First-principles data

With r²SCAN+rVV10, we obtain for Mo(CO)6 adsorbed on a full inhibitor layer of octylphosphonic acid (bound by OctPO3H2 + OH* → PC8H18O3* + H2O; 4.1 per nm²), less one molecule per cell, on OH-terminated amorphous SiO2 (4.1 OH nm⁻²) (simulation cell cross-section 1.45 nm²) (remark: not checked against measurements; one patch of a glass that a learned potential made; the reference layer relaxed to a lower form; the slab has a lower form) a molecular adsorption energy, E(surface + molecule) − E(surface) − E(molecule) of -0.48 eV.
With optB88-vdW//r²SCAN+rVV10, we obtain for tris(methylcyclopentadienyl)yttrium adsorbed on a full inhibitor layer of aniline (bound by aniline + OH* → C6H6N* + H2O; 4.2 per nm²), less one molecule per cell, on amorphous HfO2 with 6.7 OH per nm² (1.19 nm² cell) (remark: not checked against measurements; one patch of a glass that a learned potential made) a molecular adsorption energy, E(surface + molecule) − E(surface) − E(molecule) of -1.23 eV.
Calculations on bis(ethylcyclopentadienyl)ruthenium adsorbed on a full inhibitor layer of 2,2,6,6-tetramethyl-3,5-heptanedione (enol) (bound by Hthd → C11H19O2* + ½ H2; 1.7 per nm²) on pristine TiN(100) (simulation cell cross-section 1.78 nm²) with rev-vdW-DF2//r²SCAN+rVV10 (remark: not checked against measurements; its electronic state is in doubt) yield a molecular adsorption energy, E(surface + molecule) − E(surface) − E(molecule) of -0.62 eV.
With r²SCAN+rVV10, we obtain for HfCl4 adsorbed on a full inhibitor layer of butylsilane (bound by SiH3(nBu) → SiC4H11* + ½ H2; 4.7 per nm²) on clean W(110) surface (simulation cell cross-section 1.48 nm²) (remark: not checked against measurements) a molecular adsorption energy, E(surface + molecule) − E(surface) − E(molecule) of -0.36 eV.
Calculations on (tert-butylimido)tris(dimethylamido)tantalum adsorbed on a full inhibitor layer of butanethiol (bound by BuSH → C4H9S* + ½ H2; 5.7 per nm²), less one molecule per cell, on bare Ru(0001) (1.57 nm² cell) with rev-vdW-DF2//r²SCAN+rVV10 (remark: not checked against measurements) yield a molecular adsorption energy, E(surface + molecule) − E(surface) − E(molecule) of -0.67 eV.
Calculations on HfCl4 adsorbed on a full inhibitor layer of 1,3-diisopropylimidazol-2-ylidene (bound by IiPr → IiPr*; 1.3 per nm²) on clean Cu(111) surface (simulation cell cross-section 1.48 nm²) with r²SCAN+rVV10 (remark: not checked against measurements; it binds more strongly between the inhibitors) yield a molecular adsorption energy, E(surface + molecule) − E(surface) − E(molecule) of -0.55 eV.